DFT results

Task: estimate the LDA+SOC result for the (001) facet of FePt2 (I4/mmm, No. 139) (thickness t = 5.7 Å).
Answer: work function 5.56 eV

Q: What does GGA-PBEsol give for the (110) facet of Mg2Rh3In (P4/mmm, No. 123) (thickness t = 6.6 Å)?
A: The density of states within about 0.2 eV of the Fermi level is 0.800 states/eV per atom.